crystal	symmetry	case	theory	remark	result
SrCaAuAl	#38	(010) facet, 8.7 Å thick film	DFT (PBEsol)	-	density of states within about 0.2 eV of the Fermi level 0.846 states/eV per atom
CaIrO4	#14	-	r2SCAN+D3(BJ)-ATM	-	calculated band gap 0.00 eV
Fe2Sb3	R-3c	(10-11) surface, 5.2 Å film	PET-OMat-S (machine-learned potential)	-	surface energy 0.40 J/m2
ThFe2Ge2	#139	In substitutional on Ge (In_Ge), substitution level 1/10	DFT (PBEsol)	-	substitution energy 2.05 eV
Sc3InN4	Pmmn	-	HSE12s	-	calculated widest gap near the Fermi level 1.772 eV; calculated gap between filled and empty levels 1.772 eV
Na2MoF6	#162	-	DFT (PBEsol)	-	density of states within about 0.4 eV of the Fermi level 0.463 states/eV per atom; spin polarisation near the Fermi level 100 %; largest spin moment on one atom 1.658 μB
MnZnTi2O6	#146	Cd substitutional on Zn (Cd_Zn), substitution level 1/4	DFT (PBEsol)	-	substitution energy 0.82 eV
Cd2ZnSSe2	#156	(11-20) facet, 10.3 Å thick film	optPBE-vdW	-	electron affinity 4.50 eV
Mg3SnSe4	I-42m	(100) surface, 12.3 Å film	r2SCAN+D3(BJ)	-	electron affinity 5.18 eV
TiPtCu4	#216	Sc substitutional on Ti (Sc_Ti), substitution level 1/4	PET-OMat-S (machine-learned potential)	-	substitution energy -0.70 eV
LiLuS2	#166	N substitutional on S (N_S), substitution level 1/14	HSE06 hybrid DFT	doubtful: it includes the strain energy of another functional's geometry	substitution energy 4.14 eV
BaAg4Zn	#187	-	HSE06 hybrid DFT	-	calculated band gap 0.00 eV
Zr5Te6	P-3m1	Sb substituting for Zr (site 1 of 4), 1 in 15	DFT (PBEsol)	-	density of states within about 0.4 eV of the Fermi level 0.657 states/eV per atom
CaScAuTe3	#11	(110) facet, 10.9 Å thick film	HSE06 hybrid DFT	-	electron affinity 3.49 eV
SrCl4	#2	(100) facet, 20.3 Å thick film	DFT (PBEsol)	-	ionization potential 7.31 eV
Al3B2As5	R3m	(11-20) surface, 7.5 Å film	r2SCAN+D3(BJ)-ATM	-	electron affinity 4.31 eV